DFT results

We ran r2SCAN+rVV10 on ClF3 adsorbed on bare GaAs(110) (coverage 0.74 per nm², reacted: split into Cl (on As), F (on As) and 2 × F (on Ga), 3 Cl-F bonds opened) and found that its shortest bond from adsorbate Cl to surface As is 2.22 Å, its shortest bond from adsorbate F to surface Ga is 1.79 Å and its shortest bond from adsorbate F to surface As is 1.78 Å.